Calculated properties

A C atom (bonded to 3 H and Si; C-Si 1.86 Å; one of 4 alike) of intact adsorbed SiMe3(NHSiMe3) on Ru(0001), with a quarter layer of O in hcp hollows (2×2) (coverage 0.99 per nm²) was studied in PBEsol ΔSCF on r²SCAN+rVV10 geometries (remark: not checked against measurements; the hole is probably overscreened in this small cell), where its core-level C 1s binding-energy shift (relative to C bonded to 3 H and Si in gaseous SiMe3(NHSiMe3), after adding the adsorbate-free surface's work function) equals -0.16 eV.
A C atom (in C6H18HfN3; bonded to 3 H and N; one of 6 alike) of the adsorbed product of the step Hf(NMe2)4 → Hf(NMe2)3* + NMe2* on pristine (-111) facet of m-HfO2 (coverage = 0.76/nm2) was studied in HSE06 ΔSCF on r²SCAN+rVV10 geometries (remark: not checked against measurements; the product may have lower forms), where its core-level C 1s binding-energy shift (relative to C bonded to 3 H and N in gaseous Hf(NMe2)4) equals -0.01 eV.
A C atom (in a molecule with no bond to the surface; bonded to O and Ru; one of 2 alike) of intact adsorbed RuCpEt(CO)2 on amorphous SiO2 with 4.1 OH groups/nm² (coverage = 0.69/nm2) was studied in r²SCAN ΔSCF on r²SCAN+rVV10 geometries (remark: not checked against measurements; one small patch, and a learned potential made the glass; the surface is metastable, as it has a lower form), where its core-level C 1s binding-energy shift (relative to C bonded to O and Ru in gaseous RuCpEt(CO)2) equals -0.48 eV, its initial-state part of the C 1s shift (relative to C bonded to O and Ru in gaseous RuCpEt(CO)2) equals 0.28 eV and its final-state (screening) part of the C 1s shift (relative to C bonded to O and Ru in gaseous RuCpEt(CO)2) equals -0.76 eV.
A C atom (bonded to 2 H and 2 C; one of 2 alike) of intact adsorbed Ru(EtCp)2 on clean Mo(110) (coverage = 0.89/nm2) was studied in PBEsol ΔSCF on r²SCAN+rVV10 geometries (remark: not checked against measurements; partly dissociated, with a bond stretched by over 18%), where its core-level C 1s binding-energy shift (relative to C bonded to 2 H and 2 C in gaseous Ru(EtCp)2, after adding the adsorbate-free surface's work function) equals -0.27 eV.
Within HSE06 ΔSCF on r²SCAN+rVV10 geometries, a C atom (in C3H9Si; bonded to 3 H and Si; one of 3 alike) of reacted SiMe3Cl (split into C3H9Si (on O) and Cl (on Zr)) on pristine (-111) facet of m-ZrO2 (coverage = 0.75/nm2) (remark: not checked against measurements; other products may be lower) is found to have a core-level C 1s binding-energy shift (relative to C bonded to 3 H and Si in gaseous SiMe3Cl) of -0.74 eV.
Within HSE06 ΔSCF on r²SCAN geometries, a pair made of C at a substitutional site and Te at a substitutional site (C(Si)–Te(Si)) in Si (charge 0, atom: C with 3 Si at 1.87 to 1.88 Å, part of the defect) (remark: such values missed their lab check; one k-point can split like atoms by about 0.3 eV) is found to have a core-level C 1s binding-energy shift (relative to C on Si's site at charge 0) of -2.04 eV.
A C atom (bonded to 1 H at 1.09 Å and 3 Si at 1.98 to 2.01 Å; 4.8 Å from the defect's centre; 0.5 Å into the amorphous SiO2 from the interface at the Si face (0001) of 4H-SiC) at interstitial H (charge -1; 5.3 Å into the amorphous SiO2 from the interface at the Si face (0001) of 4H-SiC) in a stack of nitrided SiO2 on the 4H-SiC{0001} faces was studied in r²SCAN ΔSCF on HSE06 geometries (remark: atoms' shifts narrowly missed their lab check; one small model of the interface; atoms move off their sites), where its core-level C 1s binding-energy shift (relative to the same atom without the defect) equals -0.27 eV.
A C atom (in C4F6; bonded to F and 2 C; one of 2 alike) of reacted octafluorocyclobutane (split into C4F6 (on Ta) and 2 × F (on Ta)) on clean cubic TaN(100) in a distorted geometry (coverage = 0.65/nm2) was studied in PBEsol ΔSCF on r²SCAN+rVV10 geometries (remark: not checked against measurements; the thin slab distorts; the surface is metastable, as it has a lower form; the slab is probably too thin, so it may be 0.4 eV off; other products may be lower), where its core-level C 1s binding-energy shift (relative to C bonded to 2 F and 2 C in gaseous C4F8, after adding the adsorbate-free surface's work function) equals -5.70 eV.
Within r²SCAN ΔSCF on r²SCAN+rVV10 geometries, a C atom (in C2H5; bonded to 3 H and C) of reacted ZnEt2 (split into C2H5Zn (on Co and Si) and C2H5 (on Si)) on bare CoSi2(111) slab whose topmost trilayer is Si–Co–Si (coverage = 0.91/nm2) (remark: not checked against measurements; other products may be lower) is found to have a core-level C 1s binding-energy shift (relative to C bonded to 3 H and C in gaseous ZnEt2, after adding the adsorbate-free surface's work function) of -1.25 eV, an initial-state part of the C 1s shift (relative to C bonded to 3 H and C in gaseous ZnEt2, after adding the adsorbate-free surface's work function) of 0.79 eV and a final-state (screening) part of the C 1s shift (relative to C bonded to 3 H and C in gaseous ZnEt2, after adding the adsorbate-free surface's work function) of -2.04 eV.
Within RPBE ΔSCF on r²SCAN+rVV10 geometries, a C atom (bonded to 3 H and N; one of 3 alike) of intact adsorbed NMe3 on clean Ir(111) (coverage = 0.98/nm2) (remark: not checked against measurements) is found to have a core-level C 1s binding-energy shift (relative to C bonded to 3 H and N in gaseous NMe3, after adding the adsorbate-free surface's work function) of -0.60 eV.
Within PBEsol ΔSCF on r²SCAN+rVV10 geometries, a C atom (bonded to H, 2 C and Mg; one of 6 alike) of intact adsorbed MgCp2 on clean (001)-oriented C54 TiSi2 surface (coverage = 0.64/nm2) (remark: not checked against measurements; the thin slab distorts; the surface is metastable, as it has a lower form; partly dissociated, with a bond stretched by over 18%; a charge-transfer final state, so the main line may lie higher) is found to have a core-level C 1s binding-energy shift (relative to C bonded to H, 2 C and Mg in gaseous MgCp2, after adding the adsorbate-free surface's work function) of -1.49 eV.
A C atom (in C2H7NSi; bonded to 3 H and N; one of 2 alike) of the adsorbed product of the step N-H* + N-SiH(NMe2)2* → (N)2SiH(NMe2)* + HNMe2 (earlier: SiH(NMe2)3 binds at N-H and loses NMe2 as HNMe2) on β-Si3N4(0001) with 6.0 NH2 and 6.0 NH per nm² (coverage 0.67 per nm²) was studied in HSE06 ΔSCF on r²SCAN+rVV10 geometries (remark: not checked against measurements; the product may have lower forms), where its core-level C 1s binding-energy shift (relative to C bonded to 3 H and N in gaseous SiH(NMe2)3) equals -1.17 eV.
A C atom (in C2H5Zn; bonded to 2 H, C and Zn) of reacted ZnEt2 (split into C2H5Zn (on Cu) and C2H5 (on Cu)) on clean Cu(111) (coverage = 0.67/nm2) was studied in RPBE ΔSCF on r²SCAN+rVV10 geometries (remark: not checked against measurements; other products may be lower), where its core-level C 1s binding-energy shift (relative to C bonded to 2 H, C and Zn in gaseous ZnEt2, after adding the adsorbate-free surface's work function) equals -1.53 eV.
Within HSE06 ΔSCF on r²SCAN+rVV10 geometries, a C atom (bonded to 3 H and Si; one of 3 alike) of intact adsorbed SiMe3Cl on clean a-InGaZnO4 slab (coverage = 0.86/nm2) (remark: not checked against measurements; one small patch, and a learned potential made the glass; at best metastable, as a reacted form is lower) is found to have a core-level C 1s binding-energy shift (relative to C bonded to 3 H and Si in gaseous SiMe3Cl) of 0.12 eV.
A C atom (bonded to H and 2 N) of intact adsorbed imidazole on bare TiN(100) (coverage 0.86 per nm²) was studied in r²SCAN ΔSCF on r²SCAN+rVV10 geometries (remark: not checked against measurements; the hole is probably overscreened in this small cell), where its core-level C 1s binding-energy shift (relative to C bonded to H and 2 N in gaseous imidazole, after adding the adsorbate-free surface's work function) equals -2.47 eV and its final-state (screening) part of the C 1s shift (relative to C bonded to H and 2 N in gaseous imidazole, after adding the adsorbate-free surface's work function) equals -3.66 eV.
Within RPBE ΔSCF on r²SCAN+rVV10 geometries, a C atom (bonded to H and 2 C, and to 2 W of the surface; C-C 1.49 to 1.50 Å, C-surface W 2.23 to 2.48 Å; one of 2 alike) of intact adsorbed RuCp2 on clean W(110) (coverage = 0.88/nm2) (remark: not checked against measurements; partly dissociated, with a bond stretched by over 18%) is found to have a core-level C 1s binding-energy shift (relative to C bonded to H, 2 C and Ru in gaseous RuCp2, after adding the adsorbate-free surface's work function) of -1.02 eV.